We ran HISS on V2WIn (No. 123) and found that its volume is 15.7 Å³/atom.

We ran DFT-r2SCAN on Cd5SeTe4 (I-4) and found that its volume is 33.9 Å³/atom.